formula & symmetry & functional & lattice constant a [Å] & lattice constant c [Å] & density [g/cm³] & mean distance to the nearest neighbour [Å] \\
\hline
Hf3TiN4 & I4/mmm & r2SCAN & 4.471 & 8.928 & 11.90 & 2.231 \\